crystal	symmetry	system	functional	remark	result	experiment
hexagonal Ta₄Nb₃N₇	P-6m2, hexagonal	-	r²SCAN+rVV10	-	heat of formation -1.4 eV atom⁻¹	-
CuGa₂AsTe₂	-	slab cut parallel to the (100) plane, about 10 Å thick, orientation given in the ordered crystal's axes, with bismuth in place of the outermost arsenic	HSE06	doubtful	calculated minimum direct energy gap 0.362 eV	-
tetragonal NaMg₂AlSe₄	I-42m, tetragonal	-	WC	-	bulk modulus B 37 GPa	-
tetragonal SrIrNiSb₂	P4/nmm, tetragonal	-	r²SCAN	-	density of states within about 0.2 eV of the Fermi energy 0.476 states/eV per atom	-
tetragonal Cs₂NiCl₅	I4mm, tetragonal	-	r²SCAN	-	bulk modulus B 12 GPa	-
tetragonal La₂Au₂Al	P4/mbm, tetragonal	neutral V_{La}, cell size N_atoms = 30	HSE06	-	density of states within about 0.4 eV of the Fermi energy 0.603 states/eV per atom	-
tetragonal TaMo₂CrN₂	P4mm, tetragonal	S_{N} (next to 4 Cr, 1 Mo and 1 Ta), 1/8 substitution	r²SCAN+rVV10	-	substitutional energy 1.4 eV	-
tetragonal ordered Mg₀.₅Cd₀.₅S	P-4m2, tetragonal	neutral V_{Cd}, pure-element reservoirs, 32-atom supercell	MACE-MPA-0 (machine-learned potential)	-	energy of formation 3.0 eV	-
monoclinic ordered InP₀.₁₂₅As₀.₈₇₅	Pm, monoclinic	neutral P_{As} (site 2 of 7), cell size N_atoms = 32	r²SCAN	-	mean outward displacement of first-shell atoms from the defect site -0.053 angstrom; displacement d_max of the most displaced host atom 0.062 angstrom	-
orthorhombic RaAg₂SnS₄	I222, orthorhombic	neutral V_{Sn}, cell size N_atoms = 32	OFR2	doubtful: the moment doesn't fit the electron count, so bands are partly filled on this k-mesh	total magnetic moment per cell 2.163 Bohr magnetons; maximum local spin moment 0.269 Bohr magnetons	-
Y4Al2O9	P21/c	-	r²SCAN	-	average ε∞ 3.431; zero-frequency electronic refractive index (directional average) 1.852	Y4Al2O9 (phase not stated): refractive index = 1.76 (sputtered film, visible range)
Nb2Tl5S4Br9	C2/m	-	HSE06	-	calculated largest Eg near the Fermi energy 2.684 eV; calculated gap between the highest occupied and lowest unoccupied levels 2.684 eV	-